Relaxed structures from a DFT study of these cases:
- an O vacancy with added F near the interface of Al2O3 on Ga-terminated GaAs(001)
- an O vacancy near the interface of Al2O3 on Ga-terminated GaAs(001)

They can include metastable forms and reference structures, such as a clean host or a free molecule. Learned potentials proposed many of the starting structures, and made any amorphous part.

A periodic cell (Al56As48FGa56H2O94, net moment 1 μB), relaxed in HSE06:
257
Lattice="11.3358 0 0 0 11.3358 0 -0.0466 0.1965 31.2178" pbc="T T T"
Ga 8.671 8.706 0.163
Ga 2.574 8.83 0.231
Ga 8.166 2.756 0.263
O 1.739 4.096 0.255
Ga 5.805 5.51 0.333
Ga 0.137 11.26 0.321
Ga 5.267 0.479 0.49
Ga 2.869 2.91 0.979
As 9.824 4.295 1.383
As 1.267 7.153 1.472
As 7.081 7.268 1.489
As 4.113 10.053 1.703
As 9.906 10.054 1.746
As 1.349 1.334 1.918
As 6.973 1.46 1.876
As 4.381 4.441 1.96
Ga 8.474 5.739 2.914
Ga 11.231 2.967 2.983
Ga 2.702 5.841 3.031
Ga 5.624 8.603 2.996
Ga 11.308 8.528 3.053
Ga 8.46 0.041 3.194
Ga 5.713 2.962 3.333
Ga 2.799 11.343 3.295
As 1.345 4.339 4.442
As 9.866 7.113 4.443
As 4.184 7.217 4.449
As 9.866 1.555 4.497
As 7.015 9.947 4.526
As 4.22 1.498 4.611
As 7.156 4.427 4.563
As 1.341 9.913 4.579
Ga 11.277 0.09 5.901
Ga 2.752 2.936 5.93
Ga 11.287 5.734 5.896
Ga 5.611 5.793 5.884
Ga 8.462 8.522 5.903
Ga 5.644 0.062 5.976
Ga 8.496 2.94 5.963
Ga 2.812 8.563 5.961
As 1.36 1.482 7.345
As 7.069 1.506 7.348
As 4.215 4.35 7.307
As 1.383 7.136 7.331
As 9.876 9.981 7.303
As 9.907 4.33 7.37
As 7.031 7.152 7.353
As 4.216 9.983 7.372
Ga 8.484 0.064 8.735
Ga 5.622 2.919 8.737
Ga 2.809 5.743 8.745
Ga 11.318 8.584 8.73
Ga 2.788 0.061 8.766
Ga 11.289 2.888 8.778
Ga 8.454 5.722 8.762
Ga 5.637 8.576 8.783
As 4.231 1.473 10.148
As 1.402 4.309 10.134
As 9.9 7.156 10.128
As 9.878 1.451 10.195
As 7.039 4.304 10.192
As 4.198 7.168 10.187
As 1.384 9.976 10.204
As 7.083 9.998 10.158
Ga 2.783 2.868 11.533
Ga -0.004 5.74 11.521
Ga 8.511 8.574 11.549
Ga 8.425 2.836 11.61
Ga 5.623 5.756 11.585
Ga 5.666 11.402 11.567
Ga 11.308 11.393 11.634
Ga 2.803 8.567 11.659
As 4.173 4.29 12.919
As 9.931 4.285 12.891
As 7.063 7.215 12.949
As 1.412 1.49 13.014
As 1.347 7.108 13.036
As 9.908 9.933 13.044
As 4.275 10.023 13.014
As 7.017 1.429 13.09
Ga 8.497 5.712 14.2
Ga 2.869 0.101 14.441
Ga 5.503 2.906 14.398
Ga 11.304 2.926 14.386
Ga 2.783 5.643 14.386
Ga 0.024 8.576 14.513
Ga 5.687 8.622 14.457
Ga 8.472 11.291 14.479
As 7.072 4.347 15.563
As 4.293 7.031 15.65
As 9.947 1.429 15.78
As 9.768 7.043 15.798
As 1.661 9.866 15.839
As 1.372 4.259 15.92
As 4.108 1.622 15.976
As 7.093 9.951 16.061
Ga 8.282 2.792 16.891
Ga 0.311 0.146 16.983
Ga 5.754 5.728 17.048
Ga 5.794 0.38 17.224
Ga 11.238 5.713 17.211
Ga 8.156 8.04 17.363
Ga 3.035 8.165 17.423
Ga 2.389 2.704 17.621
O 7.013 1.732 17.881
H 5.008 4.726 17.995
O 6.67 7.116 17.984
F 0.427 7.625 17.964
O 1.283 1.259 18.205
O 8.71 3.654 18.445
O 11.085 10.487 18.45
O 4.443 8.489 18.628
O 4.755 11.24 18.681
O 11.201 5.027 18.895
O 9.286 8.135 18.91
Al 10.949 8.825 18.887
O 2.812 3.888 19.005
O 2.194 10.072 19.432
Al 7.526 2.417 19.5
Al 5.815 7.647 19.587
Al 1.071 11.363 19.634
Al 9.994 3.845 19.71
Al 3.861 9.763 19.767
Al 5.2 0.761 20.104
O 6.374 3.773 20.071
Al 4.361 4.046 20.096
Al 1.351 4.758 20.119
O 4.885 6.038 20.196
O 6.907 0.758 20.328
O 9.111 2.294 20.323
O 1.844 6.606 20.26
O 0.314 3.184 20.381
O 7.312 6.9 20.44
O 6.138 9.305 20.517
Al 8.814 7.738 20.644
O 11.237 8.597 20.617
O 4.345 2.218 20.685
Al 7.21 5.185 20.82
O 10.877 11.293 20.832
O 9.015 4.893 20.873
Al 3.438 6.677 21.027
O 1.823 0.966 21.064
O 3.864 8.415 21.108
O 8.728 9.398 21.215
O 4.274 11 21.183
O 3.046 4.663 21.285
Al 7.326 10.528 21.253
Al 9.725 1.148 21.398
Al 0.548 7.088 21.407
O 0.265 5.321 21.63
Al 0.882 2.277 21.735
Al 10.393 9.818 21.657
Al 3.391 1.164 21.805
O 9.832 7.138 22.08
Al 5.027 9.285 22.202
O 8.541 0.286 22.265
Al 9.959 5.281 22.401
O 6.723 5.206 22.532
O 10.742 1.887 22.655
O 2.121 2.815 22.883
O 3.516 6.571 22.906
O 6.451 10.355 22.885
O 1.026 7.701 23.011
O 6.022 7.89 23.048
Al 2.947 4.521 23.058
O 6.652 2.131 23.288
O 8.995 3.881 23.34
Al 5.367 6.207 23.335
O 10.739 9.707 23.377
O 3.969 0.873 23.451
Al 7.206 3.813 23.529
O 4.598 4.407 23.634
O 3.694 9.422 23.557
Al 7.641 0.372 23.791
Al 10.626 7.625 23.847
Al 2.625 7.943 23.787
Al 9.818 2.491 24.038
O 10.632 5.832 24.03
Al 7.107 8.9 24.094
O 1.481 0.711 24.298
Al 5.311 1.633 24.288
Al 3.071 10.909 24.441
Al 0.378 10.693 24.505
Al 1.521 2.605 24.645
O 2 4.491 24.596
O 8.228 10.212 24.599
O 8.777 7.831 24.698
O 8.745 1.417 24.868
O 11.141 3.108 24.991
O 1.762 9.705 25.015
O 5.284 6.306 25.087
O 6.405 0.527 25.234
O 6.792 4.229 25.175
Al 4.984 4.478 25.416
Al 10.877 4.832 25.414
O 4.644 2.669 25.517
O 2.32 7.211 25.473
Al 9.477 9.4 25.511
O 11.018 8.181 25.586
O 6.096 8.975 25.633
O 10.604 10.792 25.851
O 3.979 11.409 25.923
Al 2.238 5.498 26.044
Al 1.329 8.485 26.233
O 9.389 5.149 26.34
Al 5.847 7.35 26.347
Al 7.779 1.171 26.44
O 2.013 2.318 26.396
Al 5.638 10.544 26.376
Al 8.959 7.117 26.512
Al 3.686 1.736 26.604
Al 7.596 4.591 26.721
O 3.748 4.895 26.663
O 0.617 5.267 26.762
O 7.334 6.523 26.819
O 7.914 2.801 27.056
O 8.878 8.926 27.109
O 4.612 7.255 27.597
Al 10.525 11.096 27.577
O 6.671 11.507 27.625
O 9.063 0.696 27.816
Al 0.851 2.309 27.794
O 6.046 4.549 27.808
O 2.08 9.035 27.756
O 4.818 9.861 27.847
O 0.686 0.567 28.04
O 10.669 3.177 28.006
O 9.936 6.929 28.007
Al 10.402 5.192 28.102
O 4.343 1.687 28.214
Al 4.509 5.56 28.275
Al 9.008 2.677 28.439
Al 3.738 8.56 28.389
O 11.006 9.711 28.527
O 8.624 4.532 28.753
Al 9.657 8.558 28.771
Al 4.835 11.332 28.772
Al 1.421 10.366 28.923
O 1.858 2.846 29.132
O 3.04 5.387 29.132
Al 7.694 11.468 29.221
Al 6.95 4.876 29.293
O 3.022 11.304 29.29
Al 3.135 1.726 29.534
O 0.102 5.357 29.587
O 5.688 6.049 29.743
O 8.422 9.855 29.723
Al 1.716 4.586 29.8
O 8.291 1.863 29.885
O 3.507 8.492 30.063
O 6.011 11.463 30.086
H 10.768 0.974 30.415
O 9.788 7.735 30.474
O 1.181 10.155 30.707
O 6.911 4.238 30.926
O 3.941 1.974 31.054
Ga 10.861 6.27 31.138

A periodic cell (Al56As48FGa56H2O94, charge -1), relaxed in HSE06:
257
Lattice="11.3358 0 0 0 11.3358 0 -0.0466 0.1965 31.2178" pbc="T T T"
O 1.725 4.082 0.247
Ga 8.674 8.706 0.153
Ga 2.576 8.832 0.219
Ga 8.167 2.754 0.255
Ga 5.806 5.519 0.321
Ga 0.141 11.264 0.309
Ga 5.266 0.48 0.472
Ga 2.87 2.908 0.966
As 9.821 4.3 1.379
As 1.264 7.161 1.465
As 7.077 7.278 1.486
As 4.11 10.062 1.695
As 9.903 10.064 1.736
As 1.347 1.338 1.912
As 6.965 1.467 1.868
As 4.375 4.451 1.945
Ga 8.471 5.751 2.911
Ga 11.231 2.976 2.98
Ga 2.7 5.854 3.027
Ga 11.305 8.541 3.048
Ga 5.62 8.616 2.996
Ga 8.457 0.054 3.188
Ga 5.708 2.977 3.324
Ga 2.796 11.352 3.292
As 1.34 4.355 4.438
As 9.859 7.132 4.439
As 9.86 1.572 4.496
As 4.174 7.235 4.451
As 7.009 9.966 4.522
As 4.213 1.517 4.605
As 7.146 4.445 4.56
As 1.333 9.929 4.578
Ga 11.271 0.108 5.907
Ga 2.749 2.957 5.932
Ga 5.602 5.814 5.889
Ga 11.28 5.753 5.893
Ga 8.455 8.545 5.904
Ga 5.638 0.086 5.975
Ga 8.493 2.966 5.965
Ga 2.799 8.585 5.971
As 1.352 1.511 7.345
As 7.056 1.538 7.343
As 4.204 4.376 7.314
As 1.363 7.155 7.335
As 9.864 10.005 7.308
As 9.899 4.362 7.374
As 7.021 7.18 7.353
As 4.207 10.014 7.374
Ga 8.473 0.105 8.736
Ga 5.619 2.953 8.75
Ga 11.29 8.594 8.745
Ga 2.782 0.098 8.777
Ga 11.289 2.925 8.785
Ga 2.793 5.772 8.758
Ga 8.443 5.757 8.776
Ga 5.627 8.607 8.79
As 4.22 1.523 10.161
As 9.862 1.502 10.188
As 7.032 4.344 10.204
As 1.385 4.351 10.156
As 4.191 7.196 10.188
As 9.859 7.192 10.167
As 1.374 9.99 10.184
As 7.066 10.046 10.154
Ga 5.66 0.114 11.58
Ga 11.289 0.075 11.59
Ga 2.797 2.94 11.566
Ga 8.437 2.901 11.638
Ga 5.617 5.798 11.608
Ga 11.29 5.76 11.563
Ga 8.461 8.635 11.59
Ga 2.787 8.592 11.66
As 1.402 1.49 12.946
As 9.906 4.329 12.971
As 4.186 4.36 12.976
As 1.34 7.139 13.036
As 6.991 7.293 12.994
As 4.273 10.044 13.005
As 9.896 10.002 13.037
As 7.02 1.479 13.088
Ga 8.464 5.84 14.255
Ga 2.894 0.173 14.377
Ga -0.006 2.868 14.384
Ga 5.555 2.962 14.434
Ga 2.779 5.722 14.455
Ga -0.011 8.605 14.486
Ga 8.458 11.351 14.498
Ga 5.572 8.637 14.566
As 7.028 4.468 15.62
As 9.858 1.51 15.821
As 9.883 7.102 15.816
As 1.586 10.011 15.764
As 4.098 1.647 15.93
As 1.402 4.214 15.859
As 4.022 7.235 15.876
As 7.1 9.995 16.069
Ga 8.969 3.636 16.777
Ga 0.222 0.239 16.969
Ga 10.846 5.133 17.05
Ga 5.635 5.859 17.045
Ga 5.691 0.359 17.196
Ga 8.22 8.052 17.326
Ga 2.397 2.713 17.582
Ga 2.796 8.77 17.628
O 6.684 7.199 17.947
F 0.91 7.891 17.98
H 5.002 4.837 18.06
O 1.315 1.238 18.188
O 6.235 1.749 18.38
O 11.157 10.462 18.433
O 8.589 3.524 18.564
O 4.728 11.004 18.629
O 4.304 8.335 18.677
O 11.159 4.948 18.91
O 9.429 8.043 18.858
Al 11.055 8.784 18.861
O 2.802 3.855 18.995
O 2.314 9.977 19.206
Al 7.455 2.44 19.518
Al 5.849 7.589 19.565
Al 1.132 11.306 19.561
Al 5.354 0.824 19.799
Al 9.96 3.792 19.789
Al 4.024 9.711 19.809
Al 4.376 3.952 20.091
Al 1.321 4.713 20.081
O 6.335 3.803 20.176
O 4.96 6.105 20.274
O 1.85 6.561 20.255
O 6.975 0.612 20.408
O 0.305 3.102 20.411
O 7.389 6.875 20.38
O 9.028 2.304 20.453
O 6.08 9.195 20.502
O 4.37 2.145 20.581
Al 8.904 7.671 20.583
O 11.302 8.61 20.61
O 10.903 11.285 20.8
O 9.017 4.897 20.916
Al 7.2 5.202 20.859
O 1.895 0.848 21.033
Al 3.451 6.673 21.011
O 8.737 9.332 21.132
O 4.391 10.953 21.115
O 3.758 8.437 21.187
Al 7.315 10.432 21.247
O 3.108 4.633 21.259
Al 9.718 1.105 21.406
Al 0.567 7.06 21.405
O 0.289 5.282 21.633
Al 10.373 9.818 21.632
Al 3.524 1.039 21.684
Al 0.916 2.155 21.724
O 9.902 7.128 22.057
Al 5.012 9.249 22.222
O 8.634 0.147 22.311
Al 9.991 5.26 22.412
O 6.768 5.22 22.582
O 10.768 1.802 22.676
O 2.08 2.818 22.87
O 3.516 6.532 22.905
O 6.478 10.283 22.889
Al 2.947 4.487 23.024
O 1.048 7.678 23.012
O 6.011 7.855 23.057
O 6.69 2.106 23.272
Al 5.362 6.173 23.321
O 3.981 0.85 23.395
O 9.031 3.855 23.363
O 10.741 9.671 23.361
Al 7.24 3.791 23.529
O 4.605 4.371 23.609
O 3.713 9.41 23.594
Al 7.665 0.33 23.782
Al 10.66 7.625 23.829
Al 2.651 7.916 23.765
Al 9.843 2.449 24.033
O 10.643 5.83 24.036
Al 7.108 8.867 24.097
Al 5.319 1.618 24.239
O 1.487 0.698 24.285
Al 3.065 10.908 24.419
Al 0.373 10.684 24.483
Al 1.526 2.6 24.618
O 2.02 4.477 24.588
O 8.213 10.185 24.642
O 8.778 7.808 24.693
O 8.753 1.392 24.871
O 11.149 3.088 24.998
O 1.755 9.707 25.01
O 5.274 6.27 25.081
O 6.399 0.509 25.212
O 6.788 4.191 25.174
Al 4.975 4.447 25.388
Al 10.877 4.812 25.407
O 4.642 2.64 25.482
O 2.333 7.201 25.468
Al 9.484 9.373 25.508
O 11.024 8.168 25.582
O 6.087 8.944 25.631
O 10.604 10.776 25.839
O 3.975 11.395 25.905
Al 2.247 5.484 26.027
Al 1.34 8.479 26.213
O 9.389 5.128 26.339
Al 5.838 7.321 26.333
Al 5.631 10.525 26.348
Al 7.773 1.155 26.422
O 2.017 2.303 26.38
Al 8.957 7.093 26.501
Al 3.687 1.72 26.578
Al 7.59 4.568 26.711
O 3.752 4.867 26.661
O 0.623 5.248 26.754
O 7.331 6.498 26.809
O 7.915 2.782 27.056
O 8.882 8.902 27.108
O 4.608 7.234 27.592
Al 10.525 11.082 27.562
O 6.662 11.495 27.612
O 2.081 9.024 27.747
O 9.058 0.676 27.815
Al 0.855 2.298 27.771
O 6.055 4.527 27.82
O 4.816 9.848 27.832
O 0.684 0.557 28.028
O 10.672 3.161 28.001
O 9.935 6.908 28.001
Al 10.408 5.174 28.091
O 4.346 1.682 28.191
Al 4.519 5.537 28.265
Al 9.011 2.664 28.434
Al 3.74 8.549 28.378
O 11.006 9.702 28.523
Al 4.848 11.329 28.743
O 8.638 4.515 28.762
Al 9.662 8.541 28.758
Al 1.425 10.361 28.906
O 1.857 2.834 29.117
O 3.07 5.353 29.154
Al 7.698 11.459 29.205
Al 6.965 4.877 29.292
O 3.029 11.298 29.272
Al 3.141 1.72 29.511
O 0.113 5.352 29.576
O 5.711 6.059 29.734
O 8.419 9.847 29.716
Al 1.72 4.569 29.79
O 8.294 1.853 29.884
O 3.506 8.482 30.054
O 6.011 11.461 30.072
H 10.773 0.979 30.405
O 9.79 7.729 30.468
O 1.186 10.16 30.695
O 6.913 4.241 30.926
O 3.938 1.974 31.038
Ga 10.867 6.262 31.126

A periodic cell (Al56As48FGa56H2O94, charge -1), relaxed in HSE06:
257
Lattice="11.3358 0 0 0 11.3358 0 -0.0466 0.1965 31.2178" pbc="T T T"
Ga 8.677 8.716 0.161
Ga 2.576 8.84 0.217
Ga 8.172 2.762 0.259
O 1.731 4.091 0.264
Ga 5.813 5.525 0.336
Ga 0.143 11.269 0.316
Ga 5.273 0.486 0.473
Ga 2.881 2.913 0.969
As 9.835 4.302 1.379
As 1.278 7.162 1.466
As 7.095 7.278 1.493
As 4.124 10.059 1.69
As 9.918 10.062 1.743
As 1.366 1.336 1.912
As 6.98 1.463 1.868
As 4.39 4.447 1.954
Ga 8.492 5.748 2.912
Ga 11.251 2.976 2.973
Ga 2.716 5.852 3.025
Ga 11.326 8.539 3.049
Ga 5.639 8.616 2.992
Ga 8.476 0.053 3.189
Ga 5.729 2.972 3.325
Ga 2.819 11.349 3.288
As 1.365 4.346 4.434
As 9.887 7.123 4.437
As 4.203 7.226 4.443
As 9.889 1.565 4.489
As 7.035 9.958 4.521
As 4.24 1.506 4.602
As 7.175 4.436 4.557
As 1.363 9.921 4.574
Ga 11.304 0.101 5.897
Ga 2.78 2.948 5.925
Ga 11.312 5.743 5.888
Ga 5.634 5.807 5.881
Ga 8.488 8.537 5.899
Ga 5.668 0.077 5.97
Ga 8.527 2.957 5.957
Ga 2.836 8.574 5.96
As 1.39 1.495 7.337
As 7.099 1.523 7.332
As 4.244 4.361 7.302
As 1.409 7.14 7.321
As 7.06 7.165 7.345
As 9.906 9.991 7.298
As 9.938 4.345 7.365
As 4.247 9.994 7.364
Ga 8.519 0.091 8.724
Ga 5.667 2.94 8.732
Ga 2.838 5.756 8.744
Ga 0.007 8.581 8.726
Ga 2.821 0.074 8.761
Ga -0.007 2.907 8.776
Ga 8.486 5.74 8.763
Ga 5.676 8.595 8.781
As 4.281 1.486 10.127
As 1.438 4.326 10.137
As 9.925 7.167 10.138
As 7.13 10.021 10.143
As 9.907 1.482 10.181
As 7.084 4.321 10.192
As 4.24 7.179 10.173
As 1.416 9.974 10.179
Ga 2.853 2.89 11.518
Ga 0.007 5.732 11.542
Ga 5.729 0.097 11.559
Ga 8.489 2.88 11.634
Ga 5.671 5.781 11.586
Ga 2.842 8.575 11.642
Ga 8.553 8.614 11.563
Ga -0.011 11.388 11.591
As 1.457 1.471 12.923
As 4.249 4.298 12.916
As 7.099 7.255 12.947
As 9.968 4.304 12.959
As 1.383 7.127 13.011
As 4.338 10.03 12.978
As 7.082 1.45 13.086
As 9.947 9.976 13.055
Ga 2.958 0.166 14.344
Ga 2.776 5.611 14.343
Ga 8.558 5.827 14.264
Ga 0.057 2.847 14.37
Ga 5.614 2.936 14.418
Ga 0.045 8.57 14.507
Ga 5.749 8.666 14.472
Ga 8.497 11.318 14.531
As 7.147 4.392 15.597
As 4.309 7.003 15.586
As 1.716 9.961 15.747
As 9.981 1.441 15.811
As 9.91 7.115 15.845
As 4.118 1.662 15.903
As 1.416 4.235 15.857
As 7.134 9.967 16.118
Ga 9.069 3.551 16.775
Ga 0.343 0.179 17
Ga 10.853 5.159 17.07
Ga 5.786 5.748 17.057
Ga 3.166 8.405 17.115
Ga 5.647 0.329 17.189
Ga 8.285 8.008 17.461
Ga 2.433 2.76 17.572
F 1.296 7.904 17.942
H 4.99 4.777 17.985
O 6.638 7.184 17.957
O 1.359 1.3 18.199
O 6.201 1.719 18.369
O 8.601 3.454 18.545
O 11.229 10.501 18.478
O 4.223 8.383 18.599
O 4.584 11.034 18.606
O 11.158 4.916 18.92
O 9.383 7.907 18.895
O 2.803 3.891 18.998
Al 0.668 9.039 19.084
Al 7.425 2.41 19.517
O 2.088 10.047 19.532
Al 5.814 7.577 19.581
Al 1.05 0.201 19.662
Al 5.305 0.81 19.782
Al 9.935 3.774 19.795
Al 3.861 9.727 19.755
Al 4.361 4 20.102
Al 1.294 4.709 20.099
O 6.328 3.812 20.156
O 4.854 6.069 20.196
O 1.775 6.577 20.276
O 6.932 0.6 20.391
O 0.264 3.078 20.426
O 7.313 6.862 20.442
O 8.975 2.319 20.497
Al 8.864 7.668 20.539
O 6.073 9.194 20.481
O 4.362 2.163 20.579
O 0.022 8.621 20.663
O 10.873 11.339 20.835
O 9.005 4.889 20.921
Al 7.207 5.18 20.877
Al 3.388 6.658 21.009
O 1.867 0.973 21.104
O 3.761 8.412 21.11
O 4.334 10.945 21.084
O 8.726 9.326 21.152
Al 7.304 10.425 21.236
O 3.045 4.641 21.279
Al 0.488 7.036 21.45
Al 9.679 1.135 21.456
Al 10.369 9.813 21.598
Al 3.52 1.057 21.678
O 0.273 5.24 21.678
Al 0.873 2.238 21.811
O 9.903 7.118 22.035
Al 4.98 9.26 22.165
O 8.579 0.166 22.316
Al 9.961 5.254 22.429
O 6.716 5.206 22.585
O 10.724 1.834 22.727
O 2.027 2.889 22.948
O 3.473 6.556 22.904
O 6.436 10.288 22.873
O 1.007 7.657 23.05
O 5.964 7.863 23.045
Al 2.882 4.543 23.059
O 6.65 2.118 23.279
Al 5.324 6.186 23.329
O 10.713 9.689 23.349
O 3.954 0.866 23.386
O 8.99 3.869 23.384
Al 7.203 3.796 23.544
O 3.662 9.426 23.54
O 4.546 4.403 23.627
Al 7.622 0.345 23.784
Al 10.618 7.639 23.84
Al 2.606 7.938 23.782
Al 9.804 2.479 24.083
O 10.596 5.842 24.051
Al 7.06 8.887 24.074
Al 5.28 1.632 24.246
O 1.46 0.719 24.302
Al 3.033 10.921 24.4
Al 0.342 10.699 24.47
O 1.961 4.537 24.64
O 8.168 10.199 24.641
Al 1.491 2.632 24.669
O 8.758 7.826 24.686
O 8.712 1.404 24.885
O 11.115 3.11 25.045
O 1.726 9.712 24.994
O 5.248 6.286 25.087
O 6.362 0.525 25.217
O 6.751 4.198 25.187
Al 4.939 4.464 25.397
Al 10.879 4.845 25.427
O 4.598 2.655 25.484
O 2.32 7.232 25.497
Al 9.446 9.393 25.504
O 10.992 8.18 25.595
O 6.051 8.957 25.62
O 10.577 10.789 25.833
O 3.943 11.402 25.893
Al 2.229 5.524 26.075
Al 1.307 8.504 26.221
Al 5.821 7.336 26.334
Al 5.603 10.537 26.341
Al 7.743 1.17 26.433
O 1.995 2.321 26.41
O 9.375 5.143 26.354
Al 8.945 7.108 26.503
Al 3.661 1.72 26.582
Al 7.57 4.586 26.714
O 3.737 4.887 26.685
O 0.6 5.287 26.796
O 7.315 6.513 26.802
O 7.9 2.799 27.066
O 8.858 8.918 27.11
O 4.601 7.249 27.604
Al 10.506 11.092 27.558
O 6.642 11.505 27.613
O 2.064 9.046 27.749
O 9.038 0.683 27.819
Al 0.837 2.308 27.8
O 6.048 4.545 27.837
O 4.796 9.864 27.826
O 0.664 0.566 28.036
O 10.66 3.174 28.023
O 9.909 6.925 28.015
Al 10.396 5.194 28.107
O 4.335 1.689 28.189
Al 4.515 5.554 28.284
Al 8.998 2.683 28.443
Al 3.723 8.565 28.374
O 10.991 9.713 28.52
Al 4.843 11.34 28.743
O 8.633 4.529 28.782
Al 9.644 8.557 28.762
Al 1.41 10.375 28.91
O 1.849 2.843 29.139
O 3.063 5.368 29.17
Al 7.692 11.468 29.205
Al 6.962 4.888 29.306
O 3.019 11.31 29.278
Al 3.138 1.73 29.518
O 0.108 5.366 29.591
O 8.413 9.855 29.723
Al 1.715 4.582 29.807
O 5.709 6.072 29.751
O 8.287 1.863 29.889
O 3.501 8.492 30.05
O 6.008 11.467 30.071
H 10.767 0.989 30.421
O 9.793 7.744 30.477
O 1.179 10.163 30.697
O 6.913 4.247 30.938
O 3.95 1.983 31.038
Ga 10.866 6.28 31.135
